Within HISS, hydrogen in an interstitial position adjacent to a carbon substitutional on oxygen in monoclinic gallium sesquioxide (oxygen site having 3 gallium neighbours, mean distance 1.91 Å, excess of spin-up over spin-down worth 1 μB at charge +2 and 0 μB at charge +1, charge +1 relaxed to a metastable form) (remark: it has rearranged away from the named sites; one charge is never the lowest (negative U); the host also self-traps holes; such values missed their lab check) is found to have a vertical emission energy for radiative hole capture at charge state +1 of 0.94 eV and a vertical valence-band-to-defect transition energy, initial charge +2 of 4.85 eV.